{"compound": "orthorhombic RhGe", "method": "DFT (LDA)", "D(E) averaged from about 0.2 eV below to about 0.2 eV above EF [states/eV per atom]": 0.449}
{"compound": "HfSn2S3Se3", "system": "sheet", "method": "HISS", "remark": "doubtful", "electron affinity (EA) [eV]": 5.3}